We ran r2SCAN meta-GGA on Ba4Pd4LiAg3Zn4 [R3m] and found that its electronic DOS in a window of about ±0.4 eV centered on the Fermi energy is 0.406 states/eV per atom and its mixing enthalpy with respect to R3m BaPdAgZn and R3m BaPdLiZn is -6.607 meV per atom.

When a (1 0 1)-oriented SmCo2B2 surface [I4/mmm] (thickness t = 6.6 Å) is calculated with DFT (PBEsol), the nearest-neighbor distance averaged over all atoms is 2.107 Å, the extent of the slab's atomic coordinates along the surface normal is 5.294 Å and the minimum distance between any two atoms is 1.882 Å.

When ordered Hg0.4Zn0.6Se0.6Te0.4 [Cm] is calculated with HSE06 hybrid DFT, the atomic volume is 27.7 A^3/atom.

We ran HSE12s on TiRh5Ga4 [P4/mmm] and found that its computed energy gap is 0.00 eV.

We ran r2SCAN meta-GGA on La substituting for Sr (next to 2 Mg and 5 Zn) in Sr4MgZn3 [Pmm2] (1 in 16) and found that its substitution energy is 0.10 eV.

When a sheet of Pt2SSe3 [Pm] (2 layers) is calculated with r2SCAN+D3(BJ), the cleavage energy is 0.46 J/m².

We ran HISS on a neutral S vacancy defect (Vac_S) (site 2 of 5) in TiSn3S5Se3 [P1] (24 atoms/cell) and found that its electronic DOS in a window of about ±0.4 eV centered on the Fermi energy is 0.102 states/eV per atom.

When a (1 0 1)-oriented Ag3Cu2 surface [P4/nmm] (thickness t = 11.2 Å) is calculated with HSE06 hybrid DFT, the E_vac − EF is 4.15 eV.

In the lab, undoped HgS (red HgS, P3121) shows a band gap of 2.1 eV. We ran r2SCAN0 on a Pd dopant on a Hg site (Pd_Hg) in cinnabar (HgS) [P3_221] (1 of 12 replaced) and found that its computed maximum gap around the Fermi energy is 2.172 eV and its computed HOMO-LUMO gap is 2.172 eV.

When a (10-10)-oriented BaIrGa2 surface [P6_3/mmc] (thickness t = 7.4 Å) is calculated with HSE06 hybrid DFT, the E_vac − EF is 3.45 eV.

When MgMn2Rh3 [P4/mmm] is calculated with HSE06 hybrid DFT, the magnetic moment is 1.64 μB per atom.

When Zn substituting for Ag in YAg2Al [Fm-3m] (1 in 32) is calculated with PET-OMat-S (machine-learned potential), the substitution energy is -0.12 eV.

When Sc3Au3ZnSn2 [Amm2] is calculated with DFT (PBEsol) (remark: doubtful: the cell and its end members may not have kept one structure), the mixing enthalpy with respect to P-62m ScAuSn and P-62m ScAuZn is -40.06 meV per atom.

We ran DFT-LDA on neutral H in an interstitial position (H_i) in CoPbO6At [P312] (27 atoms/cell) (remark: doubtful: the moment doesn't fit the electron count, so bands are partly filled on this k-mesh) and found that its computed HOMO-LUMO gap is 0.000 eV.

We ran r2SCAN meta-GGA on a (1 1 0)-oriented LaYAl2 surface [P4/mmm] (thickness t = 20.6 Å) and found that its nearest-neighbor distance averaged over all atoms is 3.142 Å, its extent of the slab's atomic coordinates along the surface normal is 19.10 Å and its minimum distance between any two atoms is 3.083 Å.

When a (0 1 0)-oriented FeSb2 surface [Pnnm] (thickness t = 6.4 Å) is calculated with r2SCAN+rVV10 (remark: doubtful), the E_vac − EF is 4.86 eV.

When the (11-20) surface of Sc3GeS2 [P-3m1] (7.4 Å film) is calculated with r2SCAN meta-GGA, the surface energy γ is 1.30 J/m².

When a neutral Ge-on-Zr antisite (Ge_Zr) (site 1 of 2) in Zr2TiGeO8 [P1] (36 atoms per supercell, pure elements as reference) is calculated with MACE-MPA-0 (machine-learned potential), the formation energy is 5.55 eV.

We ran r2SCAN meta-GGA on SrO3 [Aea2] and found that its formation energy is -1.56 eV per atom.

When BaIn4Ge2 [P4_2/mnm] is calculated with PET-OMat-S (machine-learned potential), the formation energy is -0.20 eV per atom.

We ran optB88-vdW on an Al dopant on a B site (Al_B) in hR24-WB3 (1 of 24 replaced) and found that its electronic DOS in a window of about ±0.4 eV centered on the Fermi energy is 0.115 states/eV per atom.

We ran HSE06 hybrid DFT on a Ge dopant on a Si site (Ge_Si) in V4C2Si [Cmcm] (1 of 6 replaced) (remark: doubtful: it includes the strain energy of another functional's geometry) and found that its substitution energy is 0.56 eV.

We ran r2SCAN meta-GGA on Ti3Cu [Pm-3n] and found that its cell parameter a is 4.970 Å.

When a (11-20)-oriented ordered Ba0.5Ca0.5As surface [P-6m2] (thickness t = 7.1 Å) is calculated with r2SCAN meta-GGA, the nearest-neighbor distance averaged over all atoms is 2.853 Å, the extent of the slab's atomic coordinates along the surface normal is 4.968 Å and the minimum distance between any two atoms is 2.471 Å.